Simulation summary

| compound | symmetry | case | functional | result | expt. |
|---|---|---|---|---|---|
| WOs₃ | P6₃/mmc | - | r²SCAN+rVV10 | density ρ 21.84 g cm⁻³; decomposition energy (negative if stable) -4 meV atom⁻¹; cohesive energy E_c 8.59 eV per atom; DOS(E_F) 0.79 per eV per atom | - |
| Sc3Te2Se | C2/m | - | r²SCAN+rVV10 | density ρ 5.54 g cm⁻³; decomposition energy (negative if stable) 64 meV atom⁻¹; cohesive energy E_c 4.88 eV per atom; DOS(E_F) 0.40 per eV per atom | - |
| Co₂As₂O₅ | Pccn | - | r²SCAN+U | density ρ 5.35 g cm⁻³; decomposition energy (negative if stable) 168 meV atom⁻¹ | - |
| SrSc₂O | R3̄m | - | DFT (r2SCAN) | density ρ 3.74 g cm⁻³; decomposition energy (negative if stable) 338 meV atom⁻¹; cohesive energy E_c 4.44 eV per atom; DOS(E_F) 0.42 per eV per atom | - |
| ScHf₄N₅ | I4/m | - | DFT (r2SCAN) | density ρ 11.95 g cm⁻³; decomposition energy (negative if stable) 10 meV atom⁻¹; cohesive energy E_c 7.33 eV per atom; DOS(E_F) 0.27 per eV per atom | - |
| wurtzite-stannite Cu₂MgSiS₄ | - | - | DFT (r2SCAN) | density ρ 3.44 g cm⁻³; decomposition energy (negative if stable) 1 meV atom⁻¹; cohesive energy E_c 4.09 eV per atom | density = 3.392 g/cm³ (orthorhombic, from X-ray cell) |
| La3Ru | Pnma | - | DFT (r2SCAN) | density ρ 6.90 g cm⁻³; decomposition energy (negative if stable) 25 meV atom⁻¹; cohesive energy E_c 4.77 eV per atom; DOS(E_F) 1.04 per eV per atom | - |
| pyrochlore Ho₂Mn₂O₇ | - | - | DFT (r2SCAN) | density ρ 7.65 g cm⁻³; decomposition energy (negative if stable) -57 meV atom⁻¹ | - |
| Sc₃GeSe₂ | C2/m | - | DFT (r2SCAN) | density ρ 4.89 g cm⁻³; decomposition energy (negative if stable) -19 meV atom⁻¹; cohesive energy E_c 5.11 eV per atom; DOS(E_F) 0.32 per eV per atom | - |
| La₂ZrO₅ | C2/c | non-spin-polarized | DFT (r2SCAN) | density ρ 6.07 g cm⁻³; cohesive energy E_c 7.19 eV per atom | - |
| Ba₂Zn₃Si | Fmmm | - | DFT (r2SCAN) | density ρ 4.98 g cm⁻³; decomposition energy (negative if stable) 42 meV atom⁻¹; cohesive energy E_c 2.51 eV per atom; DOS(E_F) 0.40 per eV per atom | - |
| Fe₃Zn₄ | P6₃/m | - | DFT (r2SCAN) | density ρ 7.96 g cm⁻³; decomposition energy (negative if stable) 33 meV atom⁻¹; cohesive energy E_c 2.83 eV per atom; DOS(E_F) 0.35 per eV per atom | - |
| GdCoAl₅ | P4/mmm | - | DFT (r2SCAN) | density ρ 4.85 g cm⁻³; decomposition energy (negative if stable) 21 meV atom⁻¹; cohesive energy E_c 4.25 eV per atom; DOS(E_F) 0.24 per eV per atom | - |
| Na₂HgSnS₄ | I4̄ | - | r²SCAN+rVV10 | density ρ 3.92 g cm⁻³; decomposition energy (negative if stable) 63 meV atom⁻¹; cohesive energy E_c 3.13 eV per atom | - |
| Zn3MoN4 | Pmn21 | - | DFT (r2SCAN) | density ρ 5.96 g cm⁻³; decomposition energy (negative if stable) -128 meV atom⁻¹; cohesive energy E_c 3.99 eV per atom | - |
| Zr₇TaC₈ | Fm3̄m | - | DFT (r2SCAN) | density ρ 7.44 g cm⁻³; decomposition energy (negative if stable) -1 meV atom⁻¹; cohesive energy E_c 7.78 eV per atom; DOS(E_F) 0.16 per eV per atom | - |
| LiNbO3-type LiUO₃ | - | - | DFT (r2SCAN) | density ρ 7.62 g cm⁻³; decomposition energy (negative if stable) -33 meV atom⁻¹; cohesive energy E_c 6.30 eV per atom | - |
| K₂HfO₃ | P6₃/mcm | - | r²SCAN+rVV10 | density ρ 5.66 g cm⁻³; decomposition energy (negative if stable) -43 meV atom⁻¹; cohesive energy E_c 5.62 eV per atom | - |
| Rb₂SnTe₅ | I4/mcm | - | r²SCAN+rVV10 | density ρ 5.24 g cm⁻³; decomposition energy (negative if stable) -24 meV atom⁻¹; cohesive energy E_c 2.84 eV per atom | Rb2SnTe5 (tetragonal): density = 5.31 g/cm³ (X-ray density) |
| Li₂CuGa₂ | R3̄m | - | DFT (r2SCAN) | density ρ 5.33 g cm⁻³; decomposition energy (negative if stable) 36 meV atom⁻¹; cohesive energy E_c 2.82 eV per atom; DOS(E_F) 0.18 per eV per atom | - |
| Fe₃Pt | Fm3̄m | - | DFT (r2SCAN) | density ρ 11.61 g cm⁻³; decomposition energy (negative if stable) 27 meV atom⁻¹; cohesive energy E_c 5.09 eV per atom; DOS(E_F) 0.58 per eV per atom | - |
| Y₄CoGa₁₂ | Im3̄m | - | DFT (r2SCAN) | density ρ 6.73 g cm⁻³; decomposition energy (negative if stable) 29 meV atom⁻¹; cohesive energy E_c 3.82 eV per atom; DOS(E_F) 0.27 per eV per atom | - |
| Ti₃Pd₅ | P4/mmm | - | DFT (r2SCAN) | density ρ 9.14 g cm⁻³; decomposition energy (negative if stable) -2 meV atom⁻¹; cohesive energy E_c 4.95 eV per atom; DOS(E_F) 0.57 per eV per atom | - |
| Zr₂PSe₂ | R3̄m | - | vdW-DF-cx | density ρ 5.70 g cm⁻³; decomposition energy (negative if stable) -7 meV atom⁻¹; DOS(E_F) 0.32 per eV per atom | - |
| Cr₃Si₄ | I4/mmm | - | DFT (r2SCAN) | density ρ 5.49 g cm⁻³; decomposition energy (negative if stable) 64 meV atom⁻¹; cohesive energy E_c 4.35 eV per atom; DOS(E_F) 0.36 per eV per atom | - |
| Y₄MgAg₃ | Pmmm | - | DFT (r2SCAN) | density ρ 5.93 g cm⁻³; decomposition energy (negative if stable) 13 meV atom⁻¹; cohesive energy E_c 3.62 eV per atom; DOS(E_F) 0.70 per eV per atom | - |
| Sc₄HfN₄ | I4/m | - | r²SCAN+rVV10 | density ρ 6.01 g cm⁻³; decomposition energy (negative if stable) 59 meV atom⁻¹; cohesive energy E_c 6.71 eV per atom; DOS(E_F) 0.26 per eV per atom | - |
| HfTiN₂ | R3̄m | - | DFT (r2SCAN) | density ρ 9.95 g cm⁻³; decomposition energy (negative if stable) 41 meV atom⁻¹; cohesive energy E_c 7.05 eV per atom; DOS(E_F) 0.39 per eV per atom | - |
| V₂Cr₃Si₃ | Ibam | - | DFT (r2SCAN) | density ρ 5.59 g cm⁻³; decomposition energy (negative if stable) 15 meV atom⁻¹; cohesive energy E_c 4.60 eV per atom; DOS(E_F) 0.58 per eV per atom | - |
| HoPt3 | Pm-3m | - | DFT (r2SCAN) | density ρ 18.39 g cm⁻³; decomposition energy (negative if stable) -107 meV atom⁻¹; DOS(E_F) 0.72 per eV per atom | - |
| Ba₃Zn₆Si₄TeO₂₀ | C2/m | - | DFT (r2SCAN) | density ρ 5.03 g cm⁻³; decomposition energy (negative if stable) -12 meV atom⁻¹; cohesive energy E_c 5.18 eV per atom | Ba3Zn6Si4TeO20 (monoclinic): density = 5.025 g/cm³ (X-ray) |
| Zn₂Sn₂Sb₃N | C2 | - | r²SCAN+rVV10 | density ρ 6.11 g cm⁻³; decomposition energy (negative if stable) 126 meV atom⁻¹; cohesive energy E_c 2.91 eV per atom; DOS(E_F) 0.03 per eV per atom | - |